Computed values

Within r2SCAN, Ag1 S1 Tl1 (space group Pbca) is found to have a bulk modulus B of 35 GPa.
Within r2SCAN, S5 Sc6 (space group C2/m) is found to have a bulk modulus B of 96 GPa.
Within r2SCAN+U, Cu1 Er1 O2 (space group P63/mmc) is found to have a bulk modulus B of 134 GPa.
RaZnCl2F2 (space group Cmc21) was studied in r2SCAN, where its bulk modulus B equals 44 GPa.
thulium disulfide (space group P4/nmm) was studied in r2SCAN+rVV10, where its bulk modulus B equals 107 GPa.
Within r2SCAN, As9 Be10 Lu1 Mn4 Si1 (space group Cm) is found to have a bulk modulus B of 85 GPa.
RaPbDyTaO6 (space group P21/c) was studied in r2SCAN, where its bulk modulus B equals 130 GPa.
Within r2SCAN+rVV10, Ge1 Se5 Sn4 (space group Pnma) is found to have a bulk modulus B of 30 GPa.
Within r2SCAN, Ac1 Cr1 O3 (space group Pm-3m) is found to have a bulk modulus B of 195 GPa.
MgH2Te2 (space group P-3m1) was studied in r2SCAN+rVV10, where its bulk modulus B equals 17 GPa.
Within r2SCAN, Ba1 Eu1 F4 (space group I41/amd) is found to have a bulk modulus B of 68 GPa.
In1 Nb6 Sn1 (space group Pm-3) was studied in r2SCAN, where its bulk modulus B equals 166 GPa.
magnesium thioaluminate (space group Imma) was studied in r2SCAN, where its bulk modulus B equals 38 GPa.
Ca3 Nd1 O4 (space group R-3m) was studied in r2SCAN, where its bulk modulus B equals 123 GPa.
bismuth pyrotitanate (space group Cc) was studied in r2SCAN, where its bulk modulus B equals 120 GPa.
Within r2SCAN, Hf3 Si1 (space group I-4) is found to have a bulk modulus B of 130 GPa.